Calculated properties

rev-vdW-DF2 run on CH3CH(CH3)OH on Ir(111) precovered with C5HF6O2 (hfac) at 1.9 per nm², 1.61 nm² cell, hfac: hexafluoroacetylacetonate finished: net QTAIM charge on the adsorbate = 0.21 e, ΔWF on adsorption = -0.43 eV, ω_max of the adsorbate (harmonic) = 3279 cm-1